Computed values

When SrZrO3 in R3m is calculated with SevenNet-l3i5+D3(BJ) (machine-learned potential), the energy of formation is -3.27 eV/atom. As measured, SrZrO3 (Pnma) has a formation enthalpy of -1767.3 kJ/mol (298 K).